Computed values

Pca21-phase HfO2 with Mo on 12.5% and vacancies on 6.25% of the cation sites, the vacancies compensating the dopant charge (stress-free, one quasi-random Hf26Mo4O64 cell, uniform polarization reversal with the polar and spacer layers swapping roles) was studied in LDA (remark: not checked against measurements), where its switching barrier equals 80.5 meV per formula unit, its energy of the reversed state relative to the start, with the dopants left in place equals 5.3 meV per formula unit and its spontaneous polarization (half the charge switched along c) equals 52.4 μC/cm². polar orthorhombic (Pca21) HfO2 with La on 6.25% of the cation sites and Ta on 6.25% of the cation sites (stress-free, one quasi-random Hf28La2Ta2O64 cell, uniform polarization reversal through the tetragonal structure) was studied in r²SCAN+rVV10 (remark: not checked against measurements), where its switching barrier equals 59.2 meV per formula unit, its energy of the reversed state relative to the start, with the dopants left in place equals -6.0 meV per formula unit and its spontaneous polarization (half the charge switched along c) equals 52.1 μC/cm². ZrO2, polar orthorhombic phase (Pca21) ((111) film at -3% biaxial strain, uniform polarization reversal with the polar and spacer layers swapping roles) was studied in r2SCAN (remark: not checked against measurements), where its switching barrier equals 18.2 meV per formula unit and its spontaneous polarization (half the charge switched along c) equals 57.9 μC/cm². polar orthorhombic (Pca21) ZrO2 with Zn on 3.12% of the cation sites and compensating vacancies on 1.56% of the O sites (stress-free, one quasi-random Zr31ZnO63 cell, lowest unconstrained path found for polarization reversal in 32 formula units) was studied in LDA (remark: not checked against measurements), where its switching barrier equals 19.2 meV per formula unit. In-doped polar orthorhombic Hf0.5Zr0.5O2 (Pca2₁) with In on 12.5% of cation sites and charge-compensating vacancies on 3.12% of O sites (stress-free, one quasi-random Hf14Zr14In4O62 cell, uniform polarization reversal through the tetragonal structure) was studied in LDA (remark: not checked against measurements; the tetragonal structure is distorted), where its switching barrier equals 25.6 meV per formula unit, its energy of the reversed state relative to the start, with the dopants left in place equals 10.1 meV per formula unit and its spontaneous polarization (half the charge switched along c) equals 41.5 μC/cm². Ba-doped polar orthorhombic HfO2 (Pca2₁) with Ba on 3.12% of cation sites and charge-compensating vacancies on 1.56% of O sites ((111) film at -2% biaxial strain, one quasi-random Hf31BaO63 cell, uniform polarization reversal with the polar and spacer layers swapping roles) was studied in r2SCAN (remark: not checked against measurements), where its switching barrier equals 61.0 meV per formula unit, its energy of the reversed state relative to the start, with the dopants left in place equals 40.6 meV per formula unit and its spontaneous polarization (half the charge switched along c) equals 50.2 μC/cm². Within r²SCAN+rVV10, Mg-Ta co-doped wurtzite AlN with 25% Mg and 12.5% Ta on the cation sites ((0001) film at +1% biaxial strain, one quasi-random Al30Mg12Ta6N48 cell, lowest unconstrained path found for polarization reversal in 48 formula units) (remark: not checked against measurements) is found to have a switching barrier of 60.4 meV per formula unit. Within PBEsol, layer-ordered wurtzite AlN with In on 16.7% of cation sites, all in every second (0001) cation layer (stress-free, Al40In8N48 cell, uniform polarization reversal through the layered hexagonal structure) (remark: not checked against measurements) is found to have a switching barrier of 299.0 meV per formula unit, an energy of the reversed state relative to the start, with the dopants left in place of 0.1 meV per formula unit and a spontaneous polarization (half the charge switched along c) of 130.9 μC/cm². wurtzite ZnO ((0001) film at +3% biaxial strain, uniform polarization reversal through the layered hexagonal structure) was studied in LDA (remark: not checked against measurements), where its switching barrier equals 123.9 meV per formula unit. wurtzite GaN doped with 16.7% Sc on the cation sites ((0001) film at +1% biaxial strain, one quasi-random Ga40Sc8N48 cell, uniform polarization reversal through the layered hexagonal structure) was studied in LDA (remark: not checked against measurements), where its switching barrier equals 388.1 meV per formula unit and its energy of the reversed state relative to the start, with the dopants left in place equals 0.2 meV per formula unit. Within HSE06 on r²SCAN+rVV10 geometries, wurtzite AlN with Sc on 25% of the cation sites, with the dopants filling whole columns along c (stress-free, Al36Sc12N48 cell, uniform polarization reversal through the layered hexagonal structure) (remark: not checked against measurements) is found to have a switching barrier of 132.9 meV per formula unit. wurtzite Al0.83Sc0.17N doped with 8.33% Ga on the cation sites (stress-free, one quasi-random Al36Sc8Ga4N48 cell, uniform polarization reversal through the layered hexagonal structure) was studied in HSE06 on r²SCAN+rVV10 geometries (remark: not checked against measurements), where its switching barrier equals 172.3 meV per formula unit. Within r²SCAN+rVV10, polar orthorhombic (Pca21) Hf0.5Zr0.5O2 with Gd on 3.12% of the cation sites, Sc on 3.12% of the cation sites and compensating vacancies on 1.56% of the O sites (stress-free, one quasi-random Hf15Zr15GdScO63 cell, uniform polarization reversal through the tetragonal structure) (remark: not checked against measurements) is found to have a switching barrier of 42.7 meV per formula unit, an energy of the reversed state relative to the start, with the dopants left in place of 13.2 meV per formula unit and a spontaneous polarization (half the charge switched along c) of 48.5 μC/cm². Fe-doped polar orthorhombic Hf0.5Zr0.5O2 (Pca2₁) with Fe on 18.8% of cation sites and charge-compensating vacancies on 4.69% of O sites (stress-free, one quasi-random Hf13Zr13Fe6O61 cell, uniform polarization reversal through the tetragonal structure) was studied in r²SCAN+rVV10 (remark: not checked against measurements; an electronic state is unsure; the tetragonal structure is no minimum here, so the path may pass by others), where its switching barrier equals 39.2 meV per formula unit, its energy of the reversed state relative to the start, with the dopants left in place equals 15.6 meV per formula unit and its spontaneous polarization (half the charge switched along c) equals 43.5 μC/cm². Within r²SCAN+rVV10, polar orthorhombic HfO2 containing Zr on 50% of the cation sites in a planar arrangement, adjacent cation planes normal to the b axis being filled in turn (stress-free, Hf16Zr16O64 cell, uniform polarization reversal with oxygen crossing the cation planes, through Pbcm) (remark: not checked against measurements) is found to have a switching barrier of 149.3 meV per formula unit, an energy of the reversed state relative to the start, with the dopants left in place of 0.0 meV per formula unit and a spontaneous polarization (half the charge switched along c) of 67.5 μC/cm². Within r²SCAN+rVV10, Ga/F co-substituted polar orthorhombic ZrO2, Ga at 12.5% of the cation sublattice and F at 6.25% of the anion sublattice (stress-free, one quasi-random Zr28Ga4O60F4 cell, lowest unconstrained path found for polarization reversal in 32 formula units) (remark: not checked against measurements; its saddle is one of uniform reversal) is found to have a switching barrier of 38.6 meV per formula unit.